Computed values

According to r2SCAN, an oxygen vacancy near the a-SiO2/β-Ga2O3(-201) interface (layer: amorphous SiO2, distance from interface 2: 3.1 Å, bonded atoms: 2 Si) (remark: one site in one model; a metastable level in HSE06; not converged with the cell's size; the same calculation in HSE06 missed its lab check) has a transition level above valence band of β-Ga2O3 (+1/0) of 1.03 eV.